Q: What does WC give for CdCu2O3 (Pmmn)?
A: The electronic density of states near the Fermi level (within about 0.4 eV) is 0.294 states/eV per atom.

Q: What does rMS-RPBEl give for GeBiTe3 (R-3) (on the lattice of GeSbTe3)?
A: The calculated Eg (direct) is 0.156 eV.

Q: What does DFT (r2SCAN) give for monoclinic H₂AlCoO₄ (Cm) (remark: doubtful)?
A: The directional harmonic mean hole mass ⟨1/mh*⟩⁻¹ is 4.271 m0.

Q: What does B1WC give for rhombohedral scandium aluminate (ScAlO₃) (R3̄)?
A: The calculated VBM–CBM gap is 6.1 eV.

Q: What does r²SCAN+rVV10 give for SrAl2GaGe (Imm2)?
A: The electronic density of states near the Fermi level (within about 0.2 eV) is 0.296 states/eV per atom.

Task: estimate the MACE-MPA-0 (machine-learned potential) result for rhombohedral In₃AlSe₆ (R3) (lattice fixed to that of In₃AlS₆).
Answer: lowest optical phonon frequency at Γ (imaginary shown as negative) 40.00 1/cm

Q: What does PET-OMat-S (machine-learned potential) give for Sn2GeSi (C2) (+2.4% uniaxial strain along [100], other dimensions held)?
A: The lowest optical phonon frequency at Γ (imaginary shown as negative) is 56.27 1/cm.

Q: What does HSE12 give for cubic Ti₅Pt₃ (Im3̄m) (lattice fixed to that of Ti₅Rh₃)?
A: The calculated VBM–CBM gap is 0.0 eV.

Q: What does HISS give for tetragonal VPt₂Ag (P4/mmm)?
A: The lowest optical phonon frequency at Γ (imaginary shown as negative) is 79.08 1/cm.

Q: What does rev-vdW-DF2 give for tetragonal Pd₆Au₂Zn₃Cd (I4mm) (remark: doubtful: it includes the strain energy of another functional's geometry)?
A: The enthalpy of formation is -0.4 eV atom⁻¹.

Q: What does DFT (PBEsol) give for tetragonal CaNiAlSi₂ (I4̄m2)?
A: The lowest optical phonon frequency at Γ (imaginary shown as negative) is 115.9 1/cm.

Q: What does HSE12 give for tetragonal Y₄Al₂O (I4/mmm)?
A: The mean atomic volume is 24 Å³ per atom.

Q: What does PET-OMat-S (machine-learned potential) give for tetragonal RbMgBi (P4/nmm) ((110)-plane biaxial strain: -0.75%)?
A: The lowest optical phonon frequency at Γ (imaginary shown as negative) is 48.75 1/cm.

Task: estimate the DFT (r2SCAN) result for spinel cadmium aluminate.
Answer: lattice constant a 8.376 angstrom, ρ 5.208 g/cm³, average nearest-neighbor distance 1.964 angstrom and average distance d_avg from Cd to the 4 nearest atoms 2.106 angstrom

Task: estimate the DFT (r2SCAN) result for hcp Ga (P63/mmc).
Answer: electronic density of states near the Fermi level (within about 0.2 eV) 0.366 states/eV per atom and average electron speed at the Fermi level 16.75 10⁵ m/s

Q: What does rev-vdW-DF2 give for trigonal AsSeBr (P3m1)?
A: The ρ is 5.020 g/cm³, the average nearest-neighbor distance is 2.699 angstrom, the lattice constant a is 3.787 angstrom, the unit-cell parameter c is 6.228 angstrom and the mean distance between the bromine site and the 3 closest atoms is 2.855 angstrom.

Task: estimate the DFT (r2SCAN) result for MgAgZn (P-6m2) (remark: without LO-TO splitting).
Answer: maximum zone-center phonon frequency (no LO-TO splitting) 203 1/cm

Q: What does hybrid DFT (HSE06) give for tetragonal TaNi₂Si₂ (I4/mmm)?
A: The calculated VBM–CBM gap is 0.0 eV.

Task: estimate the DFT (LDA) result for orthorhombic Y₂MnFe₃Al₄C₂ (Fmmm).
Answer: electronic density of states near the Fermi level (within about 0.4 eV) 0.642 states/eV per atom

Task: estimate the DFT (LDA) result for monoclinic SnGe₃S₈ (C2/m).
Answer: directional harmonic mean hole mass ⟨1/mh*⟩⁻¹ 0.587 m0

Q: What does DFT (PBEsol) give for La3P2S (P-3m1)?
A: The C33 is 118.5 GPa, the C44 is 64.90 GPa, the direction-averaged Drude plasma frequency is 3.690 eV, the ab-plane unscreened plasma frequency is 3.801 eV, the free-carrier plasma energy in the c direction is 3.457 eV and the direction-averaged resistivity scaling figure of merit (ρ0λ) is 24.49 10⁻¹⁶ Ω m².

Task: estimate the DFT (LDA) result for B-type Sc2O3 (C2/m).
Answer: calculated VBM–CBM gap 3.4 eV
As measured, Sc2O3 (bixbyite, Ia-3) has a band gap of 6.3 eV.

Task: estimate the DFT (r2SCAN) result for triclinic Na₂LiInBr₂Cl₄ (P1).
Answer: static εr 6

Q: What does HISS+SOC give for hexagonal LuAuSi (P6₃mc) (lattice fixed to that of LaAuSi) (remark: doubtful)?
A: The electronic density of states near the Fermi level (within about 0.2 eV) is 0.364 states/eV per atom.

Q: What does DFT (r2SCAN) give for monoclinic Cs₃KAu₂AsP (Pm) ((001)-plane biaxial strain: +2%) (remark: doubtful)?
A: The direction-averaged optical dielectric constant is 6.230 and the direction-averaged n(0) is 2.496.

Task: estimate the rSCAN result for hexagonal dihafnium sulfide (Hf₂S) (P6₃/mmc) (+1.5% (0001) biaxial strain, out-of-plane dimension fixed).
Answer: calculated VBM–CBM gap 0.0 eV

Task: estimate the M08-SO result for orthorhombic tungsten trioxide (WO₃) (Pbcn) (at 12 gigapascals).
Answer: calculated VBM–CBM gap 6.1 eV
Experimentally, WO3 (monoclinic) at ambient pressure has a band gap of 2.6 eV (approximate value).

Q: What does DFT (PBEsol) give for GaAl4N2P3 (I-4m2)?
A: The lowest optical phonon frequency at Γ (imaginary shown as negative) is 87.29 1/cm.

Task: estimate the DFT (PBEsol) result for TlMnF6 (R-3).
Answer: magnetic moment per atom 0.4 μB/atom

Q: What does optB88-vdW give for BaSrPd2As2 (P-3m1)?
A: The enthalpy of formation is -1.0 eV atom⁻¹.

Task: estimate the DFT (PBEsol) result for MoPt2-type VPt₂ ((010)-plane biaxial strain: -0.75%).
Answer: electronic density of states near the Fermi level (within about 0.2 eV) 0.662 states/eV per atom, average electron speed at the Fermi level 4.841 10⁵ m/s, total energy per atom referenced to zero strain 1.876 meV atom⁻¹ and mean in-plane normal stress in the tension-positive convention -2.775 GPa

Q: What does r²SCAN+SOC give for monoclinic Ga₄Al₂N₄SbP (Cm) ((100)-plane biaxial strain: +3%)?
A: The mean atomic volume is 15 Å³ per atom.